DFT results

IrKTe$_{2}$ (P6$_{3}$/mmc) by DFT-PBEsol (remark: doubtful) => mean electronic relative permittivity 13.05, long-wavelength refractive index (mean over directions) 3.613